Crystal & Case & Theory & Smallest distance between an oxygen atom and any molybdenum atom [angstrom] & net Bader charge of the O solute atom [e] & Voronoi atomic volume at the oxygen solute [Å3] \\
\hline
interstitial O at the asymmetric 33.6° grain boundary (-2 -13 5)/(-3 -3 2) (Σ33) in bcc Mo & site ranked 8 of 90 from the most stable by a learned potential, 0.72 solute atoms per nm² & r2SCAN & 2.03 & -1.25 & 11.5 \\